Sr2PoS (P4/mmm) was studied in r2SCAN meta-GGA, where its shear modulus (Hill average) equals 25.16 GPa, its Young's modulus (Hill average) equals 61.93 GPa, its highest zone-centre vibration of the computed cell equals 162.8 cm⁻¹, its energy of mixing from SrPo and SrS in the Fm-3m structure equals 150.8 meV/atom, its Poisson's ratio (Hill average) equals 0.230 and its longitudinal speed of sound in a polycrystal equals 3.777 km/s.

Within MACE-MPA-0 (machine-learned potential), HZn2BO4 (No. 4) is found to have a shear modulus (Hill average) of 21.82 GPa, a Young's modulus (Hill average) of 51.79 GPa and a Poisson's ratio (Hill average) of 0.186.

Within PET-MAD-S 1.6 (machine-learned potential), ordered Ba0.5Ca0.5Te2 (No. 125) is found to have a shear modulus (Hill average) of 19.35 GPa, a Young's modulus (Hill average) of 48.72 GPa, an elastic constant C11 of 54.35 GPa, an elastic constant C12 of 36.21 GPa, an elastic constant C13 of 17.34 GPa and an elastic constant C33 of 54.87 GPa.

ZnCdGe2P2As2 (No. 5) was studied in PET-OMAD-S (machine-learned potential), where its shear modulus (Hill average) equals 34.15 GPa, its Young's modulus (Hill average) equals 87.86 GPa, its highest zone-centre vibration of the computed cell equals 354.0 cm⁻¹, its energy of mixing from CdGePAs and ZnGePAs in the C2 structure equals 8.337 meV/atom, its Poisson's ratio (Hill average) equals 0.286 and its longitudinal speed of sound in a polycrystal equals 4.778 km/s.